Within r2SCAN+rVV10, an O atom (bonded to C and Si, and to Hf of the surface) of intact adsorbed SiMe3(OMe) on fluorinated m-HfO2(-111) at a coverage of 18.3 F atoms nm⁻² (coverage 0.76 × 10¹⁴ cm⁻²) (remark: the surface is metastable, as it has a lower form; a bond of the surface opens) is found to have an O-C bond distance of 1.47 Å, an O-Si bond distance of 1.78 Å, an O(adsorbate)-Hf(surface) bond distance of 2.15 Å and a Δz above the uppermost heavy atom of the adsorbate-free surface of 1.1 Å. The recoil ejection of OH from the surface of trimethylsilylated α-cristobalite SiO2(101) (2.4 OSiMe3/nm², 2.4 OH/nm²) (COM kick to OH along the outward normal, E_recoil = 7.402 eV, 1 O-Si bond to slab, group's O at depth 4.38 Å from topmost atom, A_cell = 1.63 nm², T = 0 K, one run) was studied in r2SCAN molecular dynamics, where its maximum retarding force on the recoiling OH fragment equals 4.69 eV/Å, its increase in OH height at maximum force F_max equals 0.45 Å, its polar ejection angle θ of OH at the moment of escape equals 30 deg, its E∥ of OH as it clears the surface equals 0.14 eV, its internal kinetic energy E_kin,int of OH on clearing the surface equals 0.02 eV and its kinetic energy in the slab upon escape of the OH species equals 0.52 eV. A C dopant on an O site paired with a Cl dopant on an O site in α-aluminum oxide (q = 0, S = 1/2, approximately C1 symmetry) was studied in PBEsol on HSE06 geometries, where its net spin magnetization summed over all Al sites equals 0.10 electrons, its net spin magnetization summed over all C sites equals 0.69 electrons, its net spin magnetization summed over all Cl sites equals 0.07 electrons and its net spin magnetization summed over all O sites equals 0.14 electrons.